Simulation summary

Formula; Space group; Functional; Result
ScAlPo3; Ama2; r2SCAN+rVV10; "calculated minimum direct band gap 0.67 eV; bandgap calculated with spin–orbit coupling (SOC) 0.00 eV"
MnC6N2H4Br2; P21; r2SCAN+rVV10; "largest magnetic moment from the spin density integrated over an atomic sphere 4.17 Bohr magnetons; min E(other magnetic orders) − min E(altermagnetic orders) -4.3 meV per magnetic atom"